DFT results

When As₂Te in P3̄m1 is calculated with r²SCAN+rVV10, the computed band gap with spin-orbit coupling is 0.00 eV.
We ran DFT (r2SCAN) on LaAu₂ in I4₁/amd and found that its computed band gap with spin-orbit coupling is 0.00 eV.
When Sr₃Ru₄Sn₄ in I4̄3m is calculated with DFT (r2SCAN), the computed band gap with spin-orbit coupling is 0.00 eV.
When HfRuIrIn in F4̄3m is calculated with hybrid DFT (HSE06), the computed band gap with spin-orbit coupling is 0.00 eV.
We ran hybrid DFT (HSE06) on BiScS₂ in P3m1 and found that its computed band gap with spin-orbit coupling is 0.00 eV.
We ran r²SCAN+rVV10 on La₄IrTe₂S in P2/m and found that its computed band gap with spin-orbit coupling is 0.00 eV.
We ran DFT (r2SCAN) on LaThNi₂ in P2₁/m and found that its computed band gap with spin-orbit coupling is 0.00 eV.
We ran hybrid DFT (HSE06) on RbP₁₅ in P1̄ and found that its computed band gap with spin-orbit coupling is 2.01 eV.
When EuAu in Pnma is calculated with DFT (r2SCAN), the computed band gap with spin-orbit coupling is 0.00 eV.
We ran hybrid DFT (HSE06) on tribarium diantimonide (Ba₃Sb₂) in I4̄2d and found that its computed band gap with spin-orbit coupling is 0.45 eV.
When AcMgSnH in P4/nmm is calculated with hybrid DFT (HSE06), the computed band gap with spin-orbit coupling is 0.00 eV.
We ran DFT (r2SCAN) on Ba₈Bi₁₀O₂₇ in R3̄ and found that its computed band gap with spin-orbit coupling is 0.00 eV.
We ran hybrid DFT (HSE06) on YPd₆Sb in P4/mmm and found that its computed band gap with spin-orbit coupling is 0.00 eV.
We ran r²SCAN+rVV10 on BaTaP in P4/nmm and found that its computed band gap with spin-orbit coupling is 0.00 eV.
We ran DFT (r2SCAN) on Sr₂MnIr₃Ge₄ in P4̄m2 and found that its computed band gap with spin-orbit coupling is 0.00 eV.
When K4BiTa3O12 in Im-3m is calculated with DFT (r2SCAN), the computed band gap with spin-orbit coupling is 1.33 eV.